DFT results

an isolated pair of neutral B and Ge atoms, lowest electronic state found, relative to the separate atoms
functional: scalar-relativistic CCSD(T)
remark: not checked against measurements
pair potential V(r) at r = 1.4 Å: 2.789 eV
pair potential V(r) at r = 1.5 Å: 0.574 eV
pair potential V(r) at r = 1.6 Å: -0.971 eV

beta-Si$_3$N$_4$, Ti replacing Si
functional: DFT-HSE06
shortest Ti–N bond length, q = 0: 1.87 Å
off-center displacement of Ti (charge state 0): 0.08 Å
shortest Ti–N bond length, q = -1: 1.93 Å
off-center displacement of Ti (charge state -1): 0.18 Å
shortest Ti–N bond length, q = -2: 1.95 Å
off-center displacement of Ti (charge state -2): 0.35 Å

clean a-InGaZnO$_4$ surface, etch step *GaBr2 + HBr(g) → *GaBr2-Br + H (on 1 Br) (HBr splitting its H-Br bond; once the site has reacted with 2 HBr), at a site with one Ga that starts bonded to O at 1.86, O at 1.96, O at 2.01, O at 2.03 and Br at 2.36 Å, 1.16 nm² cell
functional: r2SCAN+rVV10
remark: one patch of a glass that a learned potential made; the path only exchanges a proton, and ends with the molecule whole; the reference surface relaxed to a lower form; the site starts with other ligands than the equation's; charges from the smooth valence density
total Bader charge of the gas-derived atoms at the transition state: -0.07 e

a single Cu adatom on Ru(0001) with Pt in a quarter of its top layer
functional: transition-state theory on RPBE with r2SCAN+rVV10's prefactor
remark: not checked against measurements; the added element's arrangement is assumed
single-path hopping rate in the most favourable direction at 25 °C: 2.3e+09 s⁻¹
single-path hopping rate in the most favourable direction at 100 °C: 8.8e+09 s⁻¹
single-path hopping rate in the most favourable direction at 250 °C: 4.1e+10 s⁻¹